Computed values

Q: What does r²SCAN shifted to the HSE06 gap give for Ca5Ga2As6 (Pbam, #55)?
A: The refractive index n_a at 589 nm is 3.54, the refractive index for 589 nm light polarised parallel to the b-axis is 3.72 and the RI at 589 nm (along c) is 3.67.

Task: estimate the r²SCAN+rVV10 shifted to the HSE06 gap result for MgRhF6 (C2/m, #12).
Answer: refractive index n for 589 nm light polarised nearly perpendicular to (010) 1.66, refractive index at 589 nm in a direction 42° from the a axis 2.28 and principal index of refraction at λ = 589 nm with vibration direction 28° from c 2.57

Task: estimate the r²SCAN shifted to the HSE06 gap result for Na2Rh2SnO6 (C2/m, #12).
Answer: n(589 nm, E ⊥ ab) 1.95, refractive index for 589 nm light polarised parallel to the b-axis 2.26 and refractive index n_a at 589 nm 2.27

Q: What does r²SCAN+rVV10 shifted to the HSE06 gap give for BiGaTe (Pm, #6)?
A: The refractive index n_a at 589 nm is 3.85, the refractive index for 589 nm light polarised parallel to the b-axis is 4.19 and the n(589 nm, E ⊥ ab) is 4.20.

Task: estimate the r²SCAN+rVV10 shifted to the HSE06 gap result for RbTlS5 (Cm, #8).
Answer: principal index of refraction at λ = 589 nm with vibration direction 32° from c 2.28, refractive index for 589 nm light polarised parallel to the b-axis 2.67 and refractive index at 589 nm in a direction 13° from the a axis 2.70

Q: What does r²SCAN+rVV10 shifted to the HSE06 gap give for Rb2OsOCl5 (I4mm, #107)?
A: The n_o(589 nm) is 1.91 and the RI at 589 nm (along c) is 2.00.

Q: What does r²SCAN+U shifted to the HSE06 gap give for TiRuF6 (R-3, #148)?
A: The n_o(589 nm) is 3.89 and the RI at 589 nm (along c) is 4.34.

Q: What does r²SCAN+rVV10 shifted to the HSE06 gap give for Cs4AcO4 (C2/m, #12)?
A: The principal index of refraction at λ = 589 nm with vibration direction 51° from c is 0.52, the refractive index for 589 nm light polarised parallel to the b-axis is 1.82 and the refractive index at 589 nm in a direction 18° from the a axis is 1.83.

Task: estimate the r²SCAN shifted to the HSE06 gap result for TbSb2O4Cl (P4/mmm, #123).
Answer: n_o(589 nm) 2.46 and RI at 589 nm (along c) 2.39

Task: estimate the r²SCAN+rVV10 shifted to the HSE06 gap result for RbLuTe2 (P63/mmc).
Answer: n_o(589 nm) 2.78 and RI at 589 nm (along c) 2.57

Task: estimate the r²SCAN+U shifted to the HSE06 gap result for ahlfeldite (NiSeO3·2H2O).
Answer: principal index of refraction at λ = 589 nm with vibration direction 22° from c 1.73, refractive index for 589 nm light polarised parallel to the b-axis 1.77 and refractive index at 589 nm in a direction 13° from the a axis 1.81
Experimentally, it has a refractive index of 1.744 (ahlfeldite, at 589 nm, single value).

Q: What does r²SCAN shifted to the HSE06 gap give for Ag2HfF6 (P-62m, #189)?
A: The n_o(589 nm) is 1.71 and the RI at 589 nm (along c) is 1.72.